DFT results

Q: What does r2SCAN+rVV10 give for Mo on Bi's site in BiSbTe3 (P2/m) (an ordered alloy)?
A: The shortest Mo–Te bond length, q = 0 is 2.82 angstrom and the displacement of Mo from the lattice site in charge state 0 is 0.25 angstrom.

Q: What does DD-RSH-CAM give for the molybdenum interstitial in ordered Mg0.75Cd0.25Te (No. 215) (ordered phase of the alloy)?
A: The shortest Mo–Te bond length, q = +3 is 2.95 angstrom, the shortest Mo–Te bond length, q = +2 is 2.96 angstrom, the shortest Mo–Te bond length, q = +1 is 2.86 angstrom and the shortest Mo–Cd bond length, q = 0 is 2.73 angstrom.